Simulation summary

| Formula | Symmetry | Case | Method | Migration barrier for Na by vacancies [eV] |
|---|---|---|---|---|
| KNaO | P4/nmm | ion: Na, by: vacancy, directions: 1 | r2SCAN (on a learned potential's structures, which DFT didn't relax again where its forces were small, with any size correction from that potential's own relaxations) | 0.41 |
| NNa3O4 | R3c | ion: Na, by: vacancy, directions: 1 | PBEsol (on a learned potential's structures, which DFT didn't relax again where its forces were small, with any size correction from that potential's own relaxations) | 0.01 |
| Na2O2Pt | Immm | ion: Na, by: vacancy, directions: 1 | r2SCAN (on a learned potential's structures, which DFT didn't relax again where its forces were small, with any size correction from that potential's own relaxations) | 0.35 |